[PBEsol ΔSCF on r2SCAN+rVV10 geometries] amorphous Al2O3 with 7.2 F per nm², surface Al atom (bonded to F and 4 O, and to Cl of the adsorbate; 1.9 Å below the adsorbate-free surface's top heavy atom) beside intact adsorbed SiHCl3, coverage 0.90 per nm² (remark: its lab check passed, but had no case like this; one small patch, and a learned potential made the glass; the surface is metastable, as it has a lower form; at best metastable, as a reacted form is lower): core-level Al 2p3/2 binding-energy shift (relative to the substrate's own line) = 0.66 eV